r2SCAN gives neutral interstitial copper (Cu$_\text{i}$) in SrSnO$_{3}$ [P2$_{1}$/m] (simulation box of 30 atoms) a largest shift of a host atom of 0.295 Å.